Calculated properties

Formula, Space group, Case, Functional, Remark, Result
Nb4MgC2As, P-6m2, -, GGA-PBEsol, -, volume 14.9 Å³ per atom
RbCr5S8, C2/m, biaxially strained by +1.5% in the (001) plane, GGA-PBEsol, -, "largest spin moment on one atom 2.665 μB; energy relative to the unstrained cell 3.345 meV/atom; mean in-plane stress, positive in tension 1.989 GPa"
Li2SrCrO4, I-42m, -, LC-ωPBE, -, net magnetic moment 0.25 μB per atom
PbIrF6, R-3, -, DFT-LDA, doubtful: it includes the strain energy of another functional's geometry, formation energy -2.04 eV per atom